compound  system  method  average nitrogen–ruthenium distance for the bonds that attach the adsorbate to the surface [Å]  average carbon–ruthenium distance for the bonds that attach the adsorbate to the surface [Å]  average oxygen–ruthenium distance for the bonds that attach the adsorbate to the surface [Å]  mean Bader charge of the largest adsorbed fragment of a molecule [e]  difference in cell dipole moment, inhibited minus uninhibited surface (positive if its positive end points outward) [e Å]
clean (0001) surface of ruthenium  inhibitor layer of (3-aminopropyl)triethoxysilane (bound by APTES → SiC9H22NO3* + ½ H2), inhibitor coverage 0.6 nm⁻² (molecules), 1.57 nm² cell  r2SCAN+rVV10  2.18  2.17  2.27  -0.25  1.48